Calculated properties

With r²SCAN, we obtain for HfN (space group Fm-3m, #225) (under [111] uniaxial tensile stress) (remark: past the first instability in r2SCAN) a deformation energy ΔE at 35% strain in tension of 1229.3 meV per atom, a deformation energy ΔE at 37.5% strain in tension of 1388.3 meV per atom, a deformation energy ΔE at 40% strain in tension of 1551.9 meV per atom, a deformation energy ΔE at 42.5% strain in tension of 1717.8 meV per atom, a deformation energy ΔE at 45% strain in tension of 1884.3 meV per atom and a deformation energy ΔE at 47.5% strain in tension of 2049.4 meV per atom.
With rev-vdW-DF2//r2SCAN+rVV10, we obtain for the reaction 1/2 N2(g) → N(surface) on nitrogen-modified NiSi(010) (initially bare, 3.5 adsorbed N/nm², Pnma indexing with b as the smallest lattice constant) (surface unit cell of 1.13 nm²) (remark: not checked against measurements; a rebuilt layer, which a real surface needn't reach; the starting surface has a lower form) a mean energy of reaction for building up this coverage from zero of -1.03 eV and an average ΔE of reaction over the coverage range from 0.9 per nm² to the present coverage of -1.05 eV.
Calculations on an I atom (bonded to Hf of the surface; accepting 2 H bonds from O) of reacted SiI4 (split into I3Si (on Hf and O) and I (on Hf)) on (-111)-oriented monoclinic HfO2 after surface hydroxylation (2.3 × 10¹⁴ terminal and 2.3 × 10¹⁴ bridging OH groups/cm²) (θ = 0.76 nm⁻²) with PBEsol ΔSCF on r2SCAN+rVV10 geometries (remark: not checked against measurements; other products may be lower) yield an I 3d5/2 binding energy shift relative to I bonded to Si in gas-phase SiI4 of -2.80 eV.
With r2SCAN on r2SCAN+rVV10 geometries, we obtain for a surface Ti atom (bonded to 5 N, and to F of the adsorbate; 0.1 Å above the adsorbate-free surface's top heavy atom) beside reacted CF (split into C (on N and Ti) and F (on Ti)) on bare TiN(100) (coverage 0.86 per nm²) (remark: other products may be lower) a Q_Bader of Ti (ground state) of 2.04 e and an atoms-in-molecules (AIM) charge on Ti with the core vacancy present and its charge counted of 1.68 e.
Calculations on a B–Ge defect pair (BSi–GeSi) in alpha-quartz SiO2 (space group P3221, #154) (spin-polarized, total moment 1 μB at charge state -2 and 0 μB at charge state -3, not the lowest-energy structure but a metastable one at charge state -3) with r²SCAN (remark: one charge is never the lowest (negative U); the pair isn't bound at some charges; an unsure charge correction; this method missed its lab check) yield a (2−/3−) triple acceptor level above the valence band of 6.19 eV and a (2−/3−) triple acceptor level below the conduction band of 0.42 eV.
Calculations on an F atom (in ClF; bonded to Cl) of reacted ClF3 (split into ClF (on Pt) and 2 × F (on Pt)) on clean Pt(111) (θ = 0.94 nm⁻²) with RPBE ΔSCF on r2SCAN+rVV10 geometries (remark: its lab check passed, but had no case like this; other products may be lower) yield a F 1s binding energy (referenced to the Fermi level, calibrated to one measured line) of 683.10 eV.
With r2SCAN+rVV10, we obtain for octafluorocyclobutane adsorbed on fluorinated wurtzite ZnO(10-10), with 11.9 F per nm² (adsorbed without dissociation, 0.75/nm²) (remark: the surface is metastable, as it has a lower form) a slab deformation energy of 0.04 eV, an adsorbate strain energy (distortion/interaction analysis) of 0.02 eV, an adsorbate-surface interaction energy E_int at the adsorbed geometry of -0.64 eV and a non-local van der Waals contribution to the adsorption energy of -0.33 eV.
Calculations on subsurface O interstitial in Ni-terminated δ-Ni2Si(100) (axis order b < a < c, 1.9 nm⁻² of O, most stable site (depth 2.15–4.3 Å)) with rev-vdW-DF2 yield a height of O relative to the top atomic plane of the clean surface of -4.43 angstrom, a distance between O and the closest Si atom of 1.77 angstrom, a distance between O and the closest Ni atom of 2.03 angstrom and a Bader charge on O of -1.52 e.
With r2SCAN+rVV10//rev-vdW-DF2, we obtain for the reaction HCOOH* → HCO* + OH* on Ru(0001) precovered with 11.8 F per nm² (1.02 nm² cell) (remark: the same calculation in rev-vdW-DF2 missed its lab check on clean surfaces' barriers; the barrier may be too high, as the path starts above the reactants' lowest state) a forward barrier Ea,fwd, referenced to the adsorbed reactant of 2.00 eV, a reverse reaction barrier with respect to separately adsorbed products of 0.72 eV, an apparent activation energy relative to the gas-phase reactant of 0.52 eV and a transition-state energy relative to that on the clean surface, both referenced to the gas phase of 1.31 eV.
With HSE06 on r2SCAN geometries, we obtain for an O atom (bonded to 4 In; to 3 In without the defect; 2.96 Å from the defect) at an O vacancy (charge 0; the missing O was bonded to 2 In and 2 Zn; nearest metals In at 1.6 Å, In at 1.8 Å, Zn at 2.3 Å, Zn at 2.5 Å and Zn at 3.2 Å) in a-In–Ga–Zn–O with cation ratio In:Ga:Zn = 3:1:1 (remark: such values missed their lab check; a learned potential made the glass; includes a lasting rearrangement of the glass) a C_Q (e²qQ/h) of ¹⁷O of 4.05 MHz.
Calculations on a C–N defect pair (CB–NB) in hexagonal BN (at the measured lattice, charge 0, spin 1/2, about C1 symmetry, nucleus: B with 3 N at 1.43 to 1.44 Å, 2.42 Å from the atom with the most spin, the lower in isotropic coupling's size of 2 such) with r2SCAN on HSE06 geometries yield a CQ(¹¹B) of 3.63 MHz and a Voronoi atomic spin population ρ of 0.013 electrons.
Calculations on the prereaction complex for gas-phase formation of RhH(CH2CHCH2)(SiCl3)(CO) from Rh(CH2CHCH2)(CO) and SiHCl3 by oxidative addition (OA) (multiplicity = 1) with r2SCAN-D4//ωB97X-D3(BJ) (remark: not checked against measurements) yield a relative enthalpy at 298 K (vs. separated reactants) of -117.4 kJ/mol.
Calculations on a K substitutional on Nb (KNb) in trigonal NbLiO3 with DD-RSH-CAM yield a highest stable defect charge state of 4 e and a lowest stable charge state q of -4 e.
Calculations on Ga on Zr's site next to a vacancy of O in monoclinic ZrO2 (space group P21/c) (charge -2, spin 1/2, on the O site with 3 Zr at a mean 2.09 Å, about C1 symmetry, nucleus: Zr with 7 O at 2.09 to 2.27 Å, 3.36 Å from the atom with the most spin) with r2SCAN on HSE06 geometries (remark: not checked against measurements) yield a CQ(⁹¹Zr) of -21.0 MHz.
With r²SCAN, we obtain for Co (space group P63/mmc, #194) (shear plane (11-20), shear direction [0001], remaining stresses zero) (remark: not checked against measurements; this functional wrongly puts hcp cobalt above fcc, which may make its peak early; in PBEsol an instability sets in before the peak) an engineering shear strain at peak shear stress of 10.5 %.
With GGA-PBEsol, we obtain for interstitial F diffusion along the (113) twin boundary in C54-type TiSi2 (axes ordered a < b < c) (remark: not checked against measurements; some host atoms leave their sites in the lowest form) a migration barrier along [1-10] of 1.46 eV, an in-plane migration barrier perpendicular to [1-10] of 1.46 eV, a lowest-direction migration energy relative to bulk of 1.17 eV and a migration barrier in the easiest direction minus the bulk's, plus the segregation energy of -1.14 eV.
With G0W0@ωB97X-D3(BJ)//ωB97X-D3(BJ), we obtain for gaseous IrI2 (name: iridium diiodide) (remark: not checked against measurements) an EB of occupied level 1 (numbered from the HOMO, degenerate levels grouped) of 9.3 eV, an EB of occupied level 2 (numbered from the HOMO, degenerate levels grouped) of 9.3 eV, an EB of occupied level 3 (numbered from the HOMO, degenerate levels grouped) of 9.9 eV, an EB of occupied level 4 (numbered from the HOMO, degenerate levels grouped) of 9.9 eV, an EB of occupied level 5 (numbered from the HOMO, degenerate levels grouped) of 10.4 eV and an EB of occupied level 6 (numbered from the HOMO, degenerate levels grouped) of 10.6 eV.
With r2SCAN+rVV10, we obtain for lone cesium adatom on suspended monolayer 1H-MoSe2 with one oxygen dopant replacing an Se atom of the upper face (landing site for approach from below) (remark: this method missed its lab check) an atom height above the monolayer mid-plane of -4.59 angstrom.
With HSE06 on r2SCAN geometries, we obtain for an O atom (bonded to 2 In and 2 Ga; 3.38 Å from the defect) at an O vacancy (charge +2; the missing O was bonded to 2 In and 1 Ga; nearest metals In at 2.3 Å, Ga at 2.3 Å, In at 2.4 Å, Ga at 3.2 Å and In at 3.4 Å) in a-InGaO (In:Ga = 3:1) (remark: such values missed their lab check; a learned potential made the glass; includes a lasting rearrangement of the glass) a C_Q (e²qQ/h) of ¹⁷O of 2.05 MHz.
Calculations on the band of the C-H stretch of CH bonded to two C and two W (mixed with the C-H stretch of CH bonded to two C and W; 2 modes per cell) at the reacting site after the step RuCp2 → Ru(C5H5)* + C5H5* on clean W(110) (1.1 nm² supercell) with GGA-PBEsol (remark: such values missed their lab check in r2SCAN+rVV10; the product may have lower forms) yield a mean harmonic wavenumber weighted by IR intensity of 3072 cm-1.
Calculations on the reaction Ir(acac)3* → Ir(CH3C(O)CC(CH3)O)(acac)2* + H* on Ir(111) precovered with 3.7 CH3 per nm² (1.61 nm² cell, acac: acetylacetonate) with harmonic transition-state theory on r2SCAN+rVV10//rev-vdW-DF2 (remark: the same calculation in rev-vdW-DF2 missed its lab check on clean surfaces' barriers; may be too fast, as any rise to the separated fragments isn't counted) yield a base-10 logarithm of the forward reaction rate constant in s⁻¹ at 200 °C of 10.1, a base-10 logarithm of the forward reaction rate constant in s⁻¹ at 300 °C of 10.7 and a base-10 logarithm of the forward reaction rate constant in s⁻¹ at 400 °C of 11.2.
With r2SCAN+rVV10, we obtain for one adsorbed Bi atom on the bare (100) surface of MgO a shortest adatom–O bond length at the saddle point of the hop with the lowest activation energy of 3.18 angstrom, a hTS of the easiest hop (zero at the clean surface's outermost atom) of 3.08 angstrom, a q_Bader at the saddle point of the easiest hop of -0.04 e and an adatom spin moment magnitude (Hirshfeld) at the lowest-barrier hopping saddle point of 2.62 Bohr magnetons.
Calculations on Y on C's site in C (space group Fd-3m) (charge 0, spin 1/2, about Cs symmetry, nucleus: C with 4 C at 1.51 to 1.54 Å, 3.6 Å from the atom with the most spin, mean of 2 alike) with HSE yield a smallest-magnitude principal value of the ¹³C hyperfine tensor of 6.36 MHz, a principal ¹³C hyperfine coupling constant of intermediate magnitude of 6.57 MHz, a ¹³C hyperfine principal value Azz (largest in magnitude) of 10.1 MHz and a core-polarization correction to the ¹³C Fermi-contact hyperfine coupling of -0.93 MHz.
Calculations on the reaction HfCl2* + F* + HCl(g) → HfCl3* + HF(g) at a top Hf atom (originally bonded to 6 F) on (-111) HfF4 (surface unit cell of 1.78 nm²) with HSE06-D3(BJ)//r2SCAN+rVV10 (remark: not checked against measurements; a state may be metastable) yield a ΔE_rxn for the ligand-uptake step of 0.41 eV.
With HSE06 ΔSCF on r2SCAN+rVV10 geometries, we obtain for a Cl atom (bonded to Mo; accepting 2 H bonds from O; one of 4 alike) of intact adsorbed MoCl5 on a-Al2O3 (7.2 OH/nm²) (θ = 0.90 nm⁻²) (remark: its lab check passed, but had no case like this; one small patch, and a learned potential made the glass; the surface is metastable, as it has a lower form) a Cl 2p3/2 BE (vs. E_vac of the adsorbate-free surface, one-point calibration to experiment) of 203.87 eV.
With rev-vdW-DF2, we obtain for CH3CH2CH2CH3 adsorbed on Al/Cu-terminated η2-CuAl(001) (axes b < c < a) a change in zero-point energy upon adsorption of -0.01 eV, a net Bader charge of the adsorbate of -0.09 e, a work function change upon adsorption at one adsorbate per 1.23 nm² of -0.21 eV and a largest harmonic frequency of the adsorbed species of 3003 cm-1.
With HSE, we obtain for C on O's site with added F near the interface of amorphous HfO2 on amorphous In2O3 (2.3 Å into the amorphous In2O3 from interface 1) (remark: one site in one model; shallow levels aren't counted; includes a wider rearrangement of the stack) a lowest-formation-energy charge state across the whole amorphous In2O3 band gap of 5 e.
With transition-state theory with Eckart tunneling on ωB97M-V//ωB97X-D3(BJ), we obtain for the gas-phase abstraction Co(EtCp)2 + CH3 → Co(cyclo[C(CHCH3)CHCHCHCH])(EtCp) + CH4 (remark: not checked against measurements) a high-pressure-limit log₁₀(reaction efficiency per collision) at 100 °C of -7.7, a high-pressure-limit log₁₀(reaction efficiency per collision) at 200 °C of -7.0, a high-pressure-limit log₁₀(reaction efficiency per collision) at 300 °C of -6.5 and a high-pressure-limit log₁₀(reaction efficiency per collision) at 400 °C of -6.1.
With RPBE//rev-vdW-DF2, we obtain for the reaction MoCp(CO)2(NO)(g) + 1/2 CH3CH(CH3)OH(g) → Mo(s) + 1/2 CpH(g) + 1/2 CH3C(CH3)O(g) + 5/8 CH2CHCCH(g) + 3/2 CO2(g) + 1/2 HCN(g) + 1/4 N2(g) (remark: this method missed its lab check, putting depositions too far uphill) an E_elec(products) − E_elec(reactants) of 0.53 eV, a ΔG_rxn (200 °C, each gas at 1 bar) of -1.32 eV, a ΔG_rxn (300 °C, each gas at 1 bar) of -1.68 eV and a ΔG_rxn (400 °C, each gas at 1 bar) of -2.03 eV.
With r²SCAN, we obtain for polar orthorhombic HfO2 with Ti substituting for 6.25% of the cations ((111) film, equibiaxial strain -2%, one SQS realization (Hf30Ti2O64), lowest unconstrained path found for polarization switching in 32 f.u.) (remark: not checked against measurements) a polarisation switching barrier of 28.6 meV per formula unit.
With HISS, we obtain for S at an O vacancy near the interface of SiO2 with the polar faces of 4H-SiC (0.9 Å deep in amorphous SiO2 measured from interface 1, SiO2 on the (0001) Si face of 4H-SiC) (remark: one site in one model; one charge is only metastable; its rebonding leaves an atom further out short of a bond; the same calculation in HSE06 missed its lab check) a trap energy ET − EV for the +2/+1 transition, with EV of 4H-SiC of -0.02 eV.
With HSE, we obtain for a Zr vacancy defect (VZr) in zircon (ZrSiO4) (N↑ − N↓ equivalent to 2 μB at q = +2 and 1 μB at q = +1) a (2+/+) double donor level above the valence band of 0.78 eV and a (2+/+) double donor level below the conduction band of 5.68 eV.